Simulation summary

compound  symmetry  system  functional  remark  E_surf [J/m2]  observed
CeAg2Si2  No. 139  (103) slab  DFT-r2SCAN  -  1.2  -
K2MgZrMo4O16  No. 12  (100) slab  r2SCAN+rVV10  -  0.3  -
VMo4Si3  No. 140  (211) slab  DFT-r2SCAN  -  2.5  -
BeCr2O4  Pnma  (211) surface  r2SCAN+U  -  2.0  -
Sc5Rh4Si6  No. 71  (010) slab  r2SCAN+rVV10  -  2.0  -
MgNiIn4  No. 140  (103) slab, no spin  r2SCAN+rVV10  -  0.8  -
Cs2TlMoF6  No. 225  (111) slab  r2SCAN+U  -  0.2  -
ScNi4As2  No. 136  (211) slab, no spin  DFT-r2SCAN  -  1.5  -
MgZr5Ru6  P-3m1  (01-13) surface  DFT-r2SCAN  -  2.5  -
NaIn2Ga  No. 62  (102) slab  r2SCAN+rVV10  -  0.6  -
GdNiSi3  No. 65  (131) slab  r2SCAN+rVV10  -  1.6  -
PbSe3  No. 11  (10-1) slab  r2SCAN+rVV10  -  0.3  -
Ga  Fm-3m  (110) surface  DFT-PBEsol  -  0.6  Ga (Cmce): mean surface energy = 0.767 J/m² (283 to 293 K)
Ba2BiInS5  No. 36  (021) slab  DFT-r2SCAN  perhaps lowered by a distortion  0.5  -
Ti3ZnO  Pm-3m  (111) surface  DFT-r2SCAN  -  1.8  -
ZnIn2SnP4  No. 121  (110) slab  r2SCAN+rVV10  -  0.9  -